Zr₂TiPtSi₄ in Pm, +1% biaxial strain in the (001) plane by r2SCAN → electronic density of states near the Fermi level (within about 0.2 eV) 0.457 states/eV per atom, E(ε) − E(0) 0.568 meV atom⁻¹